First-principles data

Calculations on Al6 Fe5 (Immm) (+0.5% biaxial strain in the (010) plane) with PBEsol yield a longest distance from Al to its first shell of neighbours of 3.140 Å and a strain normal to the (010) plane of -0.501 %.